Computed values

According to HSE06, N on O's site in α-quartz SiO2 in P3221 (in its lowest form at each charge) (remark: energies and stresses disagree on it; not checked against measurements) has a pressure coefficient of the transition level's height above the valence band (0/-1) of 8 meV/GPa and a pressure coefficient of the transition level's depth below the conduction band (0/-1) of 97 meV/GPa.
At the DD-r2SCAN level, Mg at the Al position (Mg_Al) in rhombohedral AlLaO3 in R-3c (most stable configuration of each charge state) (remark: rough, as the host's stress is far from linear; not checked against measurements) shows a pressure coefficient of the transition level's height above the valence band (+1/0) of -6 meV/GPa and a pressure coefficient of the transition level's depth below the conduction band (+1/0) of -2 meV/GPa.